- Fe2 Pt1 (P63/mmc, no. 194): DFT (r2SCAN) magnetisation μ0M 1.78 T, spin polarization P at the Fermi energy -52 %